Computed values

We ran B3LYP-D4/C-PCM with 12 explicit outer waters on the neutral complex [CdCl(OH)(H₂O)₄] in water (octahedral coordination, spin singlet) and found that its mean Cd–Cl bond distance is 2.566 Å, its mean bond length ⟨Cd–OH⟩ is 2.252 Å, its mean Cd–O(water) bond distance is 2.421 Å, its number of hydrogen bonds donated to outer-sphere water molecules is 9 and its count of accepted hydrogen bonds from outer-sphere water is 6.